Simulation summary

Ag8In8Te15Cl [C2] by HSEsol → volume per atom 33 Å^3/atom
MoN2 [P-6m2] by r2SCANh → volume per atom 9 Å^3/atom
FeCuSb [P4/nmm] by r2SCAN meta-GGA → volume per atom 16 Å^3/atom
Tl2SiSe3 [P-1] by r2SCAN+rVV10 → volume per atom 29 Å^3/atom
Sr2DyTaO6 [P21/c] by HSE06 hybrid DFT → volume per atom 14 Å^3/atom
Sc2AgS [Cmcm] by r2SCAN meta-GGA → volume per atom 19 Å^3/atom
CdIn4As4Se [R3m] by HSE06 hybrid DFT → volume per atom 29 Å^3/atom
ScMn6Si6 [P6/mmm] by r2SCAN meta-GGA → volume per atom 13 Å^3/atom
AgHg2BSe4 [I-42m] by r2SCAN+rVV10 → volume per atom 24 Å^3/atom
In2GeTe [I-42d] by HSEsol → volume per atom 32 Å^3/atom
defect chalcopyrite ZnGa2Se4 by r2SCAN+rVV10 → volume per atom 24 Å^3/atom
ThMn3Al2 [P6/mmm] by r2SCAN meta-GGA → volume per atom 18 Å^3/atom